Computed values

compound; space group; system; theory; remark; result
ordered In0.5GaAl0.5S3; R3, no. 146; -; RPBE; -; hole mass (harmonic mean over directions) 0.638 m_e
A-site-ordered spinel Cr4GaCuS8; -; +2% strain along the [111] axis, no transverse cell relaxation; DFT (PBE); doubtful; "density of states within about 0.4 eV of the Fermi level 0.105 states/eV per atom; spin polarisation near the Fermi level 43.66 %; uniaxial stress, positive in tension 2.970 GPa"
ordered In0.5Ga0.5P0.5Sb0.5; Pm, no. 6; at the lattice parameters of InGaAsSb; DFT (PBEsol); -; "mean distance to the nearest neighbour 2.555 Å; mean distance from the P site to its 4 nearest neighbours 2.558 Å"
AlIn2N2As; P3m1, no. 156; -; r2SCAN meta-GGA; without LO-TO splitting; top optical phonon 628 cm⁻¹